Simulation summary

When Mn_Ru in RuTaSb [F-43m] (1 in 8) is calculated with r²SCAN, the net spin magnetization integrated over the cell is 1 μ_B and the max. atomic spin moment ms is 1.453 μ_B.
We ran r²SCAN on H_i (q = 0) in Al2PAs [R3m] (28-atom cell) and found that its net spin magnetization integrated over the cell is 1.002 μ_B and its max. atomic spin moment ms is 0.100 μ_B.